Calculated properties

Crystal & Case & Functional & Remark & Estimated outward translational kinetic energy of emitted SiHO2 far from the surface, given a recoil of 16.16 eV [eV] & Estimated outward translational kinetic energy of emitted SiHO2 far from the surface, given a recoil of 17.36 eV [eV] \\
\hline
Si0.5Ge0.5(100)-2×1:H (one per dimer atom) + O (6.5 per nm²) & recoil ejection of SiHO2 from the surface, kick along the outward normal to the group SiHO2 as a whole with ligands that it shared with its neighbours, which has 1 Si-O, 1 O-Ge and 1 O-Si bonds to the surface and whose Si lies 1.21 Å below the highest atom, 1.22 nm² cell at 0 K & r2SCAN molecular dynamics & not checked against measurements & 1.60 & 3.13 \\